Calculated properties

We ran BLYP on Sr2Ni6Sn (space group No. 12) and found that its formation energy is -0.05 eV/atom.